r²SCAN run on orthorhombic ScMg₅In₆ [Immm] finished: density of states at the Fermi level = 0.40 per eV per atom
r²SCAN run on tetragonal Mn₂NiPt₉ [P4/mmm] finished: average Bader volume of Mn = 9.5 Å³, average Bader volume of Ni = 10.0 Å³, average Bader volume of Pt = 16.5 Å³
r²SCAN run on tetragonal WPtCu [P4/nmm] finished: mean Bader charge on tungsten atoms = 0.53 e, mean Bader charge on platinum atoms = -0.69 e, mean Bader charge on copper atoms = 0.16 e
r²SCAN run on cubic MnAuZn₂ [Fm3̄m] finished: Mn 3d PDOS per atom integrated over occupied states = 5.7, normalized first moment of the occupied Mn 3d projected density of states about EF = -3.56 eV, Au 5d PDOS per atom integrated over occupied states = 9.7, normalized first moment of the occupied Au 5d projected density of states about EF = -5.53 eV, Zn 3d PDOS per atom integrated over occupied states = 10, normalized first moment of the occupied Zn 3d projected density of states about EF = -7.97 eV